Computed values

When the band of the symmetric N-H stretch of weakly hydrogen-bonded NH2 bonded to Si (the higher in wavenumber of 2 such; 3 modes per cell) at the reacting site after the step N-H* + MoCl5 → N-MoCl4* + HCl on β-Si3N4(0001) with NH2 and NH coverages of 6.0 and 6.0 nm⁻² (1.5 nm² cell) is calculated with r²SCAN+rVV10 (remark: such values missed their lab check in r2SCAN+rVV10; the product may have lower forms; rough for a hydrogen-bonded group), the anharmonic wavenumber (Morse estimate) is 3355 cm-1.
We ran r²SCAN+rVV10 on the band of the O-H stretch of weakly hydrogen-bonded OH bonded to Si (one mode per cell) at the reacting site after the step O-H* + Hf(OMe)4 → O-Hf(OMe)3* + MeOH on (101)-oriented alpha-cristobalite SiO2 with 4.9 Q3 Si-OH surface sites per nm² (1.6 nm² cell) (remark: such values missed their lab check in r2SCAN+rVV10; the product may have lower forms; rough for a hydrogen-bonded group) and found that its anharmonic wavenumber (Morse estimate) is 3548 cm-1.